Calculated properties

Calculations on a marcasite osmium dinitride(110) slab with r2SCAN meta-GGA yield a surface formation energy of 1.41 J/m2. Calculations on a NaHf4OsBi2(110) slab (I4/mcm) (another cut) with r2SCAN meta-GGA yield a surface formation energy of 0.70 J/m2.